Simulation summary

According to r2SCAN+D3(BJ), monoclinic Y3ScAl2N6 [C2/m, monoclinic] (remark: doubtful: it includes the strain energy of another functional's geometry) has an energy of mixing from Sc2AlN3 and Y2AlN3 in the C2/m structure of 43.10 meV/atom.